First-principles data

At the r2SCAN level, a-HfO2 with a MgNi overlayer (remark: a learned potential made the glass; this method failed a lab check: effective work function on HfO₂) shows an effective gate work function φ_m,eff of 3.42 eV.
At the r2SCAN level, a-HfSiO4 with a Mg3Ta overlayer (remark: a learned potential made the glass; this method failed a lab check: effective work function on HfO₂) shows an effective gate work function φ_m,eff of 3.65 eV.
At the r2SCAN level, MgPb on amorphous Al2O3 (remark: a learned potential made the glass; this method failed a lab check: effective work function on HfO₂) shows an effective gate work function φ_m,eff of 3.46 eV.
At the r2SCAN level, a-SiO2 with a Bi overlayer (remark: a learned potential made the glass) shows an effective gate work function φ_m,eff of 4.07 eV, a Φ_m,vac (separated metal slab) of 4.06 eV and a work of separation with slabs frozen at the interface geometry of 0.052 J/m2.
According to r2SCAN, a-HfO2 with an Ir3Ba overlayer (remark: a learned potential made the glass; this method failed a lab check: effective work function on HfO₂) has an effective gate work function φ_m,eff of 3.77 eV.
At the r2SCAN level, a-Al2O3 with a CoNb overlayer (remark: a learned potential made the glass; this method failed a lab check: effective work function on HfO₂) shows an effective gate work function φ_m,eff of 3.88 eV.
At the r2SCAN level, a-ZrO2 with a PdRh overlayer (remark: a learned potential made the glass; this method failed a lab check: effective work function on HfO₂) shows an effective gate work function φ_m,eff of 4.85 eV.
According to r2SCAN, Ti3Fe on amorphous HfO2 (remark: a learned potential made the glass; this method failed a lab check: effective work function on HfO₂) has an effective gate work function φ_m,eff of 3.52 eV.
At the r2SCAN level, a-Al2O3 with a Tc3Ni overlayer (remark: a learned potential made the glass; this method failed a lab check: effective work function on HfO₂) shows an effective gate work function φ_m,eff of 4.32 eV.
According to r2SCAN, a-ZrO2 with a Zr3Pt overlayer (remark: a learned potential made the glass; this method failed a lab check: effective work function on HfO₂) has an effective gate work function φ_m,eff of 3.66 eV.
At the r2SCAN level, a-ZrO2 with a MgTi overlayer (remark: a learned potential made the glass; this method failed a lab check: effective work function on HfO₂) shows an effective gate work function φ_m,eff of 3.57 eV.
According to r2SCAN, a-Al2O3 with a Cd3W overlayer (remark: a learned potential made the glass; this method failed a lab check: effective work function on HfO₂) has an effective gate work function φ_m,eff of 3.82 eV.
According to r2SCAN, a-Al2O3 with an Al3Nb overlayer (remark: a learned potential made the glass; this method failed a lab check: effective work function on HfO₂) has an effective gate work function φ_m,eff of 3.81 eV.
At the r2SCAN level, a-Al2O3 with a NbSn overlayer (remark: a learned potential made the glass; this method failed a lab check: effective work function on HfO₂) shows an effective gate work function φ_m,eff of 4.42 eV.
According to r2SCAN, a-HfO2 with a Sn3Ir overlayer (remark: a learned potential made the glass; this method failed a lab check: effective work function on HfO₂) has an effective gate work function φ_m,eff of 4.14 eV.
According to r2SCAN, a-ZrO2 with a PdTi overlayer (remark: a learned potential made the glass; this method failed a lab check: effective work function on HfO₂) has an effective gate work function φ_m,eff of 3.86 eV.
According to r2SCAN, Ga3Ti on amorphous SiO2 (remark: a learned potential made the glass) has an effective gate work function φ_m,eff of 4.26 eV, a Φ_m,vac (separated metal slab) of 4.36 eV and a work of separation with slabs frozen at the interface geometry of 0.098 J/m2.
At the r2SCAN level, NbPt on amorphous ZrO2 (remark: a learned potential made the glass; this method failed a lab check: effective work function on HfO₂) shows an effective gate work function φ_m,eff of 4.14 eV.
According to r2SCAN, a-Al2O3 with a PtTi overlayer (remark: a learned potential made the glass; this method failed a lab check: effective work function on HfO₂) has an effective gate work function φ_m,eff of 3.98 eV.
At the r2SCAN level, a-ZrO2 with a Mo3Ga overlayer (remark: a learned potential made the glass; this method failed a lab check: effective work function on HfO₂) shows an effective gate work function φ_m,eff of 4.04 eV.
According to r2SCAN, a-ZrO2 with a Nb3Ti overlayer (remark: a learned potential made the glass; this method failed a lab check: effective work function on HfO₂) has an effective gate work function φ_m,eff of 3.73 eV.
At the r2SCAN level, a-ZrO2 with a Sc3Al overlayer (remark: a learned potential made the glass; this method failed a lab check: effective work function on HfO₂) shows an effective gate work function φ_m,eff of 3.56 eV.
At the r2SCAN level, a-ZrO2 with a Co3Pb overlayer (remark: a learned potential made the glass; this method failed a lab check: effective work function on HfO₂) shows an effective gate work function φ_m,eff of 4.33 eV.
At the r2SCAN level, Ni3Si on amorphous HfO2 (remark: a learned potential made the glass; this method failed a lab check: effective work function on HfO₂) shows an effective gate work function φ_m,eff of 4.19 eV.